Crystal  Space group  System  Functional  Remark  Result
Ge  -  substitutional Sb atom adjacent to a substitutional P atom, at the measured lattice, charge 0, C3v symmetry, local vibrational mode: the only one, 2-fold degenerate  r2SCAN meta-GGA  -  proportion of the vibrational mode's kinetic energy localised on the phosphorus of the defect 0.76; squared amplitude of the normalized mass-weighted eigenvector on a Ge atom 2.35 Å from the defect P, largest of 3 such values 0.07; kinetic energy fraction of the mode localized on the 2nd largest contributor of the 3 Ge neighbors at 2.35 Å from the defect P 0.07; fraction of the mode's kinetic energy on a Ge atom 2.35 Å from the defect's P atom (3rd largest fraction among 3 such atoms) 0.07
polar orthorhombic HfO$_{2}$  Pca2$_{1}$  F substituting for O adjacent to C substituting for O, charge +1, at a 3-fold site of O, C1 symmetry, local vibrational mode: the only one, an asymmetric Hf-C-Hf stretch  r2SCAN meta-GGA  the structure may be metastable in r2SCAN; may lie within the host's longitudinal optical band  proportion of the vibrational mode's kinetic energy localised on the carbon of the defect 0.78; mode kinetic energy fraction on O at 1.63 Å from the defect's C 0.04
2H-MoS$_{2}$  -  P substituting for S adjacent to C substituting for S, 2H polytype, at the measured lattice, charge -1, C3v symmetry, local vibrational mode: the 2nd highest of 2  r2SCAN meta-GGA  -  proportion of the vibrational mode's kinetic energy localised on the carbon of the defect 0.75; squared amplitude of the normalized mass-weighted eigenvector on a Mo atom 2.01 Å from the defect C, largest of 3 such values 0.05; kinetic energy fraction of the mode localized on the 2nd largest contributor of the 3 Mo neighbors at 2.01 Å from the defect C 0.05; fraction of the mode's kinetic energy on a Mo atom 2.01 Å from the defect's C atom (3rd largest fraction among 3 such atoms) 0.05; proportion of the vibrational mode's kinetic energy localised on the phosphorus of the defect 0.04; vibration angle of the defect's C atom with respect to the c-axis 1 °
AlN (aluminum nitride)  -  B substituting for Al adjacent to B substituting for Al, charge +1, C1 symmetry, local vibrational mode: the 2nd highest of 2  r2SCAN meta-GGA  -  proportion of the vibrational mode's kinetic energy carried by the defect B with the smaller separation from its closest N 0.59; fraction of the mode's kinetic energy on an N atom 1.53 Å from the defect's B (largest fraction among 3 such atoms) 0.13; fractional contribution to the mode's kinetic energy from the 2nd largest contributor of 3 nitrogen atoms 1.53 Å from the defect's boron 0.08; fractional contribution to the mode's kinetic energy from the 3rd largest contributor of 3 nitrogen atoms 1.53 Å from the defect's boron 0.04; angle of the mode eigenvector to the c axis at the defect boron atom lying closer to its nearest nitrogen neighbour 21 °
GaN (gallium nitride)  -  interstitial Be adjacent to B substituting for Ga, charge 0, C1 but nearly Cs symmetry, local vibrational mode: the 7th highest of 13, mostly of atoms other than the defect's B and Be, in a phonon gap  r2SCAN meta-GGA  -  fractional contribution to the mode's kinetic energy from the larger contributor of 2 nitrogen atoms 1.52 Å from the defect's boron 0.39; fractional contribution to the mode's kinetic energy from the smaller contributor of 2 nitrogen atoms 1.52 Å from the defect's boron 0.37; mode kinetic energy fraction on N at 1.43 Å from the defect's B 0.07
MgO (magnesium oxide)  -  B substituting for Mg adjacent to B substituting for Mg, charge -1, C2v symmetry, local vibrational mode: the 5th highest of 5, mostly of atoms other than the defect's B and B  r2SCAN meta-GGA  may lie within the host's longitudinal optical band  fractional contribution to the mode's kinetic energy from the larger contributor of 2 oxygen atoms 1.45 Å from the defect's boron 0.06; fractional contribution to the mode's kinetic energy from the smaller contributor of 2 oxygen atoms 1.45 Å from the defect's boron 0.06; mode KE fraction on one Mg (2.38 Å from defect B) 0.02
AlAs (aluminum arsenide)  -  O substituting for As adjacent to Be substituting for Al, charge 0, C3v symmetry, local vibrational mode: the 7th highest of 7, 2-fold degenerate, in a phonon gap  r2SCAN meta-GGA  -  squared amplitude of the normalized mass-weighted eigenvector on a nearby As atom (3rd largest value among 3 such atoms) 0.04
rhombohedral LaAlO$_{3}$  R$\bar{3}$c  N substituting for O adjacent to Mg substituting for Al, charge +2, C1 symmetry, local vibrational mode: the highest of 2 found about its light atoms  r2SCAN meta-GGA  -  proportion of the vibrational mode's kinetic energy localised on the nitrogen of the defect 0.41; kinetic energy fraction of the mode localized on an O atom near the defect 0.17; mode kinetic energy fraction on Al at 1.84 Å from the defect's N 0.16; mode kinetic energy fraction on O at 1.50 Å from the defect's N 0.10; mode kinetic energy fraction on O at 1.47 Å from the defect's N 0.10; vibration angle of the defect's N atom with respect to the c-axis 57 °
4H-SiC  P6$_{3}$mc  P substituting for Si adjacent to Cl substituting for C, 4H polytype, charge 0, Cs symmetry, local vibrational mode: the 2nd highest of 3, mostly of atoms other than the defect's P, in a phonon gap  r2SCAN meta-GGA  -  fraction of the mode's kinetic energy on a C atom 1.81 Å from the defect's P atom (3rd largest fraction among 3 such atoms) 0.03
BN  F$\bar{4}$3m  interstitial H adjacent to C substituting for B, charge 0, C3v symmetry, local vibrational mode: the 2nd highest of 2, a bend or wag of H across its bonds to C and N, 2-fold degenerate  r2SCAN meta-GGA  -  proportion of the vibrational mode's kinetic energy localised on the hydrogen of the defect 0.91; proportion of the vibrational mode's kinetic energy localised on the carbon of the defect 0.02
zinc-blende GaAs  F-43m  Si on Ga's site next to a vacancy of Ga, charge -2, Cs symmetry, local vibrational mode: the 2nd highest of 3  r2SCAN meta-GGA  -  proportion of the vibrational mode's kinetic energy localised on the silicon of the defect 0.81; mode kinetic energy fraction on As at 2.40 Å from the defect's Si 0.06; fractional contribution to the mode's kinetic energy from the larger contributor of 2 arsenic atoms 2.42 Å from the defect's silicon 0.05; fractional contribution to the mode's kinetic energy from the smaller contributor of 2 arsenic atoms 2.42 Å from the defect's silicon 0.05; angular deviation from ⟨100⟩ of the motion of the silicon atom in the defect 8 °
bixbyite In$_{2}$O$_{3}$  -  W substituting for In adjacent to Al substituting for In, charge +3, C1 symmetry, local vibrational mode: the only one found about its light atoms, mainly a stretch of O-Al  r2SCAN meta-GGA  -  mode kinetic energy fraction on O at 1.82 Å from the defect's Al 0.47; proportion of the vibrational mode's kinetic energy localised on the aluminum of the defect 0.11; kinetic energy fraction of the mode localized on an O atom near the defect 0.08
hexagonal La$_{2}$O$_{3}$  P$\bar{3}$m1  La vacancy adjacent to N substituting for O, charge +4, at a 4-fold site of O, C1 symmetry, local vibrational mode: the 3rd highest of 6, mostly of atoms other than the defect's N  r2SCAN meta-GGA  -  mode kinetic energy fraction on O at 1.28 Å from the defect's N 0.42; fractional contribution to the mode's kinetic energy from the larger contributor of 2 oxygen atoms 1.24 Å from the defect's nitrogen 0.28; fractional contribution to the mode's kinetic energy from the smaller contributor of 2 oxygen atoms 1.24 Å from the defect's nitrogen 0.28; proportion of the vibrational mode's kinetic energy localised on the nitrogen of the defect 0.03
diamond (C)  -  interstitial H adjacent to a substitutional Mg atom, charge -1, Cs symmetry, local vibrational mode: the 4th highest of 4, mostly of atoms other than the defect's H and Mg  r2SCAN meta-GGA  may depend on the cell's size and k-points  fraction of the mode's kinetic energy on a C atom 1.78 Å from the defect's Mg atom (smaller fraction of 2 such atoms) 0.03; mode KE fraction on one C (2.28 Å from defect Mg) 0.02
InP (indium phosphide)  -  interstitial H adjacent to B substituting for In, charge +1, C3v symmetry, local vibrational mode: the 9th highest of 10, mostly of atoms other than the defect's H and B, in a phonon gap  r2SCAN meta-GGA  -  mode KE fraction on one P (1.42 Å from defect H) 0.63; fraction of the mode's kinetic energy on a nearby In atom (largest contribution among 3 such atoms) 0.07; squared amplitude of the normalised mass-weighted eigenvector on a nearby In atom (2nd largest value among 3 such atoms) 0.07; squared amplitude of the normalized mass-weighted eigenvector on a nearby In atom (3rd largest value among 3 such atoms) 0.06; squared amplitude of the normalized mass-weighted eigenvector on a P atom 1.97 Å from the defect B, largest of 3 such values 0.02; kinetic energy fraction of the mode localized on the 2nd largest contributor of the 3 P neighbors at 1.97 Å from the defect B 0.02
diamond cubic Si  Fd-3m  B on Si's site next to interstitial Mn, charge 0, Cs but nearly C3v symmetry, local vibrational mode: the highest of 3  r2SCAN meta-GGA  -  proportion of the vibrational mode's kinetic energy localised on the boron of the defect 0.87; mode KE fraction on one Si (2.08 Å from defect B) 0.10; angular deviation from ⟨111⟩ of the motion of the boron atom in the defect 3 °
CuAu-I ordered InGaAs2  P-4m2  Si on In's site next to interstitial H, In and Ga in alternate (001) planes (the real alloy is mostly random), charge 0, Cs symmetry, local vibrational mode: the 3rd highest of 5, a bend or wag of H across its bond to Si  r2SCAN meta-GGA  -  proportion of the vibrational mode's kinetic energy localised on the hydrogen of the defect 0.98; vibration angle of the defect's H atom with respect to the c-axis 90 °
2H-WSe$_{2}$  -  Ta substituting for W adjacent to N substituting for Se, 2H polytype, at the measured lattice, charge 0, Cs symmetry, local vibrational mode: the 2nd highest of 4  r2SCAN meta-GGA  -  proportion of the vibrational mode's kinetic energy localised on the nitrogen of the defect 0.94; mode KE fraction on one Ta (2.01 Å from defect N) 0.03; vibration angle of the defect's N atom with respect to the c-axis 23 °
zinc-blende SiGe  F$\bar{4}$3m  Si vacancy adjacent to C substituting for Si, an ordered alloy, charge -1, Cs symmetry, local vibrational mode: the 2nd highest of 3  r2SCAN meta-GGA  the ground state's spin is unsure; the cell may be too small  proportion of the vibrational mode's kinetic energy localised on the carbon of the defect 0.93; mode KE fraction on one Ge (2.10 Å from defect C) 0.03; angular deviation from ⟨100⟩ of the motion of the carbon atom in the defect 27 °
beta-Ga2O3  C2/m  C on O's site next to Si on Ga's site, charge 0, at a 3-fold site of O and a 4-fold site of Ga, C1 symmetry, local vibrational mode: the 3rd highest of 4  r2SCAN meta-GGA  may lie within the host's longitudinal optical band  proportion of the vibrational mode's kinetic energy localised on the carbon of the defect 0.80; mode kinetic energy fraction on O at 1.67 Å from the defect's Si 0.08; mode KE fraction on one Ga (1.89 Å from defect C) 0.04
zircon-type HfSiO$_{4}$  -  P substituting for Si adjacent to B substituting for Si, charge 0, Cs symmetry, local vibrational mode: the 3rd highest of 6, in a phonon gap  r2SCAN meta-GGA  -  proportion of the vibrational mode's kinetic energy localised on the boron of the defect 0.78; mode kinetic energy fraction on O at 1.51 Å from the defect's B 0.02; vibration angle of the defect's B atom with respect to the c-axis 10 °
HfZrO$_{4}$ (hafnium zirconium oxide)  Pc  N substituting for O adjacent to La substituting for Zr, polar orthorhombic phase, Hf and Zr in alternate (001) planes, charge +2, at a 3-fold site of O, C1 symmetry, local vibrational mode: the only one  r2SCAN meta-GGA  -  proportion of the vibrational mode's kinetic energy localised on the nitrogen of the defect 0.65; fractional contribution to the mode's kinetic energy from the larger contributor of 2 oxygen atoms 1.47 Å from the defect's nitrogen 0.19; fractional contribution to the mode's kinetic energy from the smaller contributor of 2 oxygen atoms 1.47 Å from the defect's nitrogen 0.14
cubic Y$_{2}$O$_{3}$  Ia$\bar{3}$  Hf substituting for Y adjacent to Al substituting for Y, charge +1, C1 symmetry, local vibrational mode: the highest of 2 found about its light atoms, mainly a stretch of O-Al  r2SCAN meta-GGA  the structure may be metastable in r2SCAN  mode kinetic energy fraction on O at 1.81 Å from the defect's Al 0.47; proportion of the vibrational mode's kinetic energy localised on the aluminum of the defect 0.26; mode kinetic energy fraction on O at 1.82 Å from the defect's Al 0.06; angular deviation from ⟨110⟩ of the motion of the aluminum atom in the defect 4 °
α-Al2O3  R-3c  C on Al's site next to La on Al's site, charge +2, C1 symmetry, local vibrational mode: the 2nd highest of 3  r2SCAN meta-GGA  -  proportion of the vibrational mode's kinetic energy localised on the carbon of the defect 0.75; mode kinetic energy fraction on O at 1.30 Å from the defect's C 0.12; fractional contribution to the mode's kinetic energy from the larger contributor of 2 oxygen atoms 1.29 Å from the defect's carbon 0.08; fractional contribution to the mode's kinetic energy from the smaller contributor of 2 oxygen atoms 1.29 Å from the defect's carbon 0.03; vibration angle of the defect's C atom with respect to the c-axis 88 °
tungstenite (WS$_{2}$)  P6$_{3}$/mmc  N substituting for S adjacent to N substituting for S, 2H polytype, at the measured lattice, charge 0, Cs symmetry, local vibrational mode: the 6th highest of 8, shared by the defect's N and N  r2SCAN meta-GGA  -  fractional contribution of one of the defect's two nitrogen atoms to the kinetic energy of the mode 0.63; proportion of the vibrational mode's kinetic energy carried by the other atom of the defect's N pair 0.33; vibration angle from the c-axis for one of the two defect N atoms 89 °
fluorite CaF$_{2}$  -  O substituting for F adjacent to Na substituting for Ca, charge +2, Cs symmetry, local vibrational mode: the highest of 2, mainly a stretch of F-O  r2SCAN meta-GGA  the structure may be metastable in r2SCAN; the structure changed as it relaxed  proportion of the vibrational mode's kinetic energy localised on the oxygen of the defect 0.55; mode kinetic energy fraction on F at 1.41 Å from the defect's O 0.44; angular deviation from ⟨110⟩ of the motion of the oxygen atom in the defect 8 °
zinc-blende GaSb  F-43m  Ga on Sb's site next to interstitial H, charge -1, Cs but nearly C3v symmetry, local vibrational mode: the highest of 5, an asymmetric Ga-H-Ga stretch  r2SCAN meta-GGA  -  proportion of the vibrational mode's kinetic energy localised on the hydrogen of the defect 0.99; angular deviation from ⟨111⟩ of the motion of the hydrogen atom in the defect 0 °
zinc-blende ZnS  F$\bar{4}$3m  interstitial H adjacent to the S vacancy, charge -1, C2v symmetry, local vibrational mode: the 2nd highest of 3, a bend or wag of H across its bonds to Zn and Zn  r2SCAN meta-GGA  the cell may be too small  proportion of the vibrational mode's kinetic energy localised on the hydrogen of the defect 0.98; angular deviation from ⟨100⟩ of the motion of the hydrogen atom in the defect 1 °
ZnTe (zinc telluride)  -  interstitial H adjacent to interstitial H, charge 0, nearly D2d symmetry, local vibrational mode: the 2nd highest of 4, mainly a rattling of the whole H2 molecule, 2-fold degenerate  r2SCAN meta-GGA  -  proportion of the vibrational mode's kinetic energy carried by the other atom of the defect's H pair 0.51; fractional contribution of one of the defect's two hydrogen atoms to the kinetic energy of the mode 0.49
C-type Sc$_{2}$O$_{3}$  -  N substituting for O, charge +4, C1 symmetry, local vibrational mode: the highest of 2  r2SCAN meta-GGA  -  proportion of the vibrational mode's kinetic energy localised on the nitrogen of the defect 0.59; mode kinetic energy fraction on O at 1.36 Å from the defect's N 0.25; mode kinetic energy fraction on O at 1.37 Å from the defect's N 0.16; angular deviation from ⟨111⟩ of the motion of the nitrogen atom in the defect 19 °
ZnO (zinc oxide)  -  Na substituting for Zn adjacent to F substituting for O, charge 0, Cs symmetry, local vibrational mode: the 2nd highest of 2, in a phonon gap  r2SCAN meta-GGA  -  proportion of the vibrational mode's kinetic energy localised on the fluorine of the defect 0.82; greater of the fractional contributions to the mode kinetic energy from the 2 Zn neighbours 2.10 Å away from the F of the defect 0.04; fraction of the mode's kinetic energy on a Zn atom 2.10 Å from the defect's F atom (smaller fraction of 2 such atoms) 0.04; vibration angle of the defect's F atom with respect to the c-axis 89 °
CdTe (cadmium telluride)  -  interstitial H adjacent to the Te vacancy, charge +1, C2v symmetry, local vibrational mode: the 3rd highest of 3, a bend or wag of H across its bonds to Cd and Cd  r2SCAN meta-GGA  -  proportion of the vibrational mode's kinetic energy localised on the hydrogen of the defect 1; angular deviation from ⟨110⟩ of the motion of the hydrogen atom in the defect 0 °